DFT results

Within r²SCAN+U, monoclinic HoRhO3 (P21/m) is found to have a volumetric mass density of 8.52 g cm⁻³ and a decomposition energy (negative if stable) of 51 meV per atom.
Ti3GaN (Pm-3m) was studied in r²SCAN, where its volumetric mass density equals 5.51 g cm⁻³, its decomposition energy (negative if stable) equals 111 meV per atom, its E_coh equals 5.40 eV per atom and its DOS at the Fermi level equals 0.82 per eV per atom.
rhombohedral ScTaCN (R3m) was studied in r²SCAN, where its volumetric mass density equals 9.28 g cm⁻³, its decomposition energy (negative if stable) equals 113 meV per atom, its E_coh equals 7.40 eV per atom and its DOS at the Fermi level equals 0.28 per eV per atom.
Within r²SCAN, rhombohedral LaSb3Te7Se2 (R3m) is found to have a volumetric mass density of 5.85 g cm⁻³, a decomposition energy (negative if stable) of 61 meV per atom and an E_coh of 2.98 eV per atom.
Within r²SCAN+rVV10, orthorhombic TiCuGe (Pnma) is found to have a volumetric mass density of 7.16 g cm⁻³, a decomposition energy (negative if stable) of 22 meV per atom, an E_coh of 4.85 eV per atom and a DOS at the Fermi level of 0.59 per eV per atom.
Within r²SCAN+rVV10, InGa2N3 (Cc) is found to have a volumetric mass density of 6.53 g cm⁻³, a decomposition energy (negative if stable) of 36 meV per atom and an E_coh of 4.34 eV per atom.
monoclinic CuMg2Se6 (P21/c) was studied in r²SCAN+rVV10, where its volumetric mass density equals 5.06 g cm⁻³, its decomposition energy (negative if stable) equals 52 meV per atom, its E_coh equals 3.33 eV per atom and its DOS at the Fermi level equals 0.37 per eV per atom.
Within r²SCAN, monoclinic Sr2EuMgSi2O8 (P21/c) is found to have a volumetric mass density of 4.98 g cm⁻³, a decomposition energy (negative if stable) of 0 meV per atom and an E_coh of 6.06 eV per atom.
trigonal Li3MgB6C6 (P312) was studied in r²SCAN, where its volumetric mass density equals 2.19 g cm⁻³, its decomposition energy (negative if stable) equals 75 meV per atom, its E_coh equals 5.84 eV per atom and its DOS at the Fermi level equals 0.20 per eV per atom.
Sr16CoCuSi30 (Pmm2) was studied in r²SCAN+rVV10, where its volumetric mass density equals 3.66 g cm⁻³, its decomposition energy (negative if stable) equals 61 meV per atom, its E_coh equals 4.26 eV per atom and its DOS at the Fermi level equals 0.46 per eV per atom.
hexagonal YMgSi (P63/mmc) was studied in r²SCAN, where its volumetric mass density equals 3.59 g cm⁻³, its decomposition energy (negative if stable) equals 169 meV per atom, its E_coh equals 3.99 eV per atom and its DOS at the Fermi level equals 0.21 per eV per atom.
Within r²SCAN+U, tetragonal Cu2MgO4 (I41/amd) (non-spin-polarized) is found to have a volumetric mass density of 4.57 g cm⁻³.
Within r²SCAN, trigonal CaMg2N2 (P-3m1) is found to have a volumetric mass density of 2.96 g cm⁻³, a decomposition energy (negative if stable) of -48 meV per atom and an E_coh of 4.00 eV per atom.
orthorhombic Cs2CdSn (Cmcm) was studied in r²SCAN+rVV10, where its volumetric mass density equals 4.59 g cm⁻³, its decomposition energy (negative if stable) equals -59 meV per atom and its E_coh equals 1.90 eV per atom.
monoclinic Cd2Ni3O8 (C2/m) was studied in r²SCAN+U, where its volumetric mass density equals 6.29 g cm⁻³ and its decomposition energy (negative if stable) equals 35 meV per atom.
tetragonal LaNd2BiThO4Te (P4mm) was studied in HSE06, where its volumetric mass density equals 8.16 g cm⁻³ and its decomposition energy (negative if stable) equals 65 meV per atom.
Within r²SCAN, tetragonal W11ReAlSi23Bi4 (I4/mmm) is found to have a volumetric mass density of 9.98 g cm⁻³, a decomposition energy (negative if stable) of 32 meV per atom, an E_coh of 5.65 eV per atom and a DOS at the Fermi level of 0.12 per eV per atom.
Within r²SCAN+rVV10, K2PdV2O7 (C2/c) is found to have a volumetric mass density of 3.59 g cm⁻³, a decomposition energy (negative if stable) of 38 meV per atom and an E_coh of 5.20 eV per atom.
antiperovskite La3InO (Pm-3m) was studied in r²SCAN, where its volumetric mass density equals 6.89 g cm⁻³, its decomposition energy (negative if stable) equals -66 meV per atom and its DOS at the Fermi level equals 0.52 per eV per atom.
BaCuO2 (Cmcm) was studied in r²SCAN+U, where its volumetric mass density equals 5.96 g cm⁻³ and its decomposition energy (negative if stable) equals 11 meV per atom.
Within r²SCAN+U, tetragonal MoO(SO4) (P4/n) is found to have a volumetric mass density of 4.27 g cm⁻³ and a decomposition energy (negative if stable) of -75 meV per atom.
Within r²SCAN, cubic Cu6GeSi (Fm-3m) is found to have a volumetric mass density of 8.33 g cm⁻³, a decomposition energy (negative if stable) of 54 meV per atom, an E_coh of 3.99 eV per atom and a DOS at the Fermi level of 0.28 per eV per atom.
Within r²SCAN, O3-LiTiS2 is found to have a volumetric mass density of 3.04 g cm⁻³, a decomposition energy (negative if stable) of 7 meV per atom, an E_coh of 4.67 eV per atom and a DOS at the Fermi level of 0.24 per eV per atom.
Within r²SCAN+rVV10, monoclinic Cd3Zn5Br16 (C2) is found to have a volumetric mass density of 4.47 g cm⁻³, a decomposition energy (negative if stable) of 36 meV per atom and an E_coh of 2.49 eV per atom.
Rb3KLi2Fe2F12 (R3m) was studied in r²SCAN, where its volumetric mass density equals 3.86 g cm⁻³, its decomposition energy (negative if stable) equals 6 meV per atom and its E_coh equals 4.27 eV per atom.
Ti6Si2B (P-62m) was studied in r²SCAN, where its volumetric mass density equals 4.48 g cm⁻³, its decomposition energy (negative if stable) equals -21 meV per atom, its E_coh equals 5.53 eV per atom and its DOS at the Fermi level equals 0.51 per eV per atom.
orthorhombic Y3Sb2Te (Immm) was studied in r²SCAN+rVV10, where its volumetric mass density equals 6.01 g cm⁻³, its decomposition energy (negative if stable) equals -7 meV per atom, its E_coh equals 5.03 eV per atom and its DOS at the Fermi level equals 0.30 per eV per atom.
orthorhombic Cs2Au3 (Immm) was studied in r²SCAN+rVV10, where its volumetric mass density equals 9.27 g cm⁻³, its decomposition energy (negative if stable) equals -16 meV per atom, its E_coh equals 2.89 eV per atom and its DOS at the Fermi level equals 0.20 per eV per atom.
orthorhombic Nb6Si5 (Ibam) was studied in r²SCAN, where its volumetric mass density equals 6.71 g cm⁻³, its decomposition energy (negative if stable) equals 52 meV per atom, its E_coh equals 6.26 eV per atom and its DOS at the Fermi level equals 0.51 per eV per atom.
Within r²SCAN, monoclinic K2GaAlSn4 (Cc) is found to have a volumetric mass density of 4.60 g cm⁻³, a decomposition energy (negative if stable) of 11 meV per atom and an E_coh of 2.86 eV per atom.
Within r²SCAN+rVV10, orthorhombic YAlS3 (Pnma) is found to have a volumetric mass density of 3.70 g cm⁻³, a decomposition energy (negative if stable) of 31 meV per atom and an E_coh of 5.29 eV per atom.
rhombohedral La4PtCSe2 (R-3m) was studied in r²SCAN, where its volumetric mass density equals 7.19 g cm⁻³, its E_coh equals 5.73 eV per atom and its DOS at the Fermi level equals 0.24 per eV per atom.